First-principles data

| Compound | Symmetry | System | Functional | Remark | Magnetic moment [μB per atom] | experimental value |
|---|---|---|---|---|---|---|
| CdNi2O4 | Fd-3m | spins ferromagnetic | HSE06 | - | 0.29 | - |
| corundum O3V2 | R-3c | -3% biaxial strain in the (10-10) plane, other dimensions held | PBEsol | - | 0.41 | - |
| Se4SnV | - | 2D form | r2SCAN | doubtful | 0.16 | - |
| Nb3VO8 | P2/m | - | PBE | - | 0.23 | - |
| CrLa2NiO6 | Fm-3m | - | r2SCAN | - | 0.40 | - |
| VMoN2 | P4/mmm | - | PBE | - | 0.13 | - |
| CdCoO2 | Pmc21 | spins alternating (001) planes | PBEsol | - | 0.00 | - |
| Li4BiCr3O8 | R-3m | - | PBE+U | - | 0.56 | - |
| FeB | Pnma | - | PBEsol | - | 0.55 | saturation moment per atom 0.56 μB (extrapolated to 0 K) |
| GdY | R-3m | on the lattice of LaY | r2SCAN | - | 4.46 | - |
| CrFeO4 | - | 2D form, +3% uniaxial strain in its plane, at right angles to a shortest lattice vector, other dimensions held | PBE | - | 0.75 | - |
| Cr2Ge2O7 | C2/m | - | r2SCAN | - | 0.00 | - |
| Fe3Ni4 | C2/m | -2% biaxial strain in the (100) plane | PBE | - | 1.48 | - |
| BiFeSbTe4 | - | 2D form | MS2 | - | 0.52 | - |
| CrFeGe2Ir4 | R-3m | - | PBE | - | 0.90 | - |
| CuGaO2 | P3m1 | +1% biaxial strain in the (0001) plane | PBE+D3(BJ) | - | 0.02 | - |
| LiMnVF6 | P42nm | - | r2SCAN | - | 0.78 | - |
| FeCo3Se8 | R-3 | - | PBE | - | 0.22 | - |
| CoFe4Ni3 | I4/mmm | - | PBEsol | - | 1.64 | - |
| GeNiP2Se6 | C2 | on the lattice of NiP2SnSe6 | vdW-DF-C09 | - | 0.20 | - |
| ordered CoSi0.5Ge0.5 | P4/mmm | +2% uniaxial strain along [110] | LDA | - | 0.20 | - |
| CdNiPd2 | Pmm2 | on the lattice of Pd2NiZn | PBEsol | - | 0.09 | - |
| V2WMoTe8 | P-6m2 | - | PBE | - | 0.15 | - |
| BrNdO | Cmme | - | r2SCAN | - | 0.00 | - |